Calculated properties

PET-OMAD-S (machine-learned potential) predicts that neutral antisite Ga on the Ca sublattice (Ga_Ca) in Ca2Ni2GaC (#71) (24 atoms per supercell, pure elements as reference) has a formation energy of 1.8 eV. r²SCAN gives neutral antisite Sc on the Fe sublattice (Sc_Fe) in Sc2Mn3Fe (#194) (36 atoms per supercell, pure elements as reference) a formation energy of 1.5 eV. AM05 predicts that neutral antisite Ag on the Ga sublattice (Ag_Ga) (site 1 of 3) in Sr3Ag2Ga7 (#12) (36 atoms per supercell, pure elements as reference) (remark: doubtful: it includes the strain energy of another functional's geometry) has a formation energy of 0.4 eV. r²SCAN predicts that a neutral Cr monovacancy (V_Cr) in CuCrO2 (#63) (32 atoms per supercell, pure elements as reference) has a formation energy of 6.3 eV.